Computed values

compound; space group; case; functional; surface energy [J m⁻²]
BrK₃O(100) slab; P4/mbm; slab thickness = 14.5 Å; PBEsol; 0.3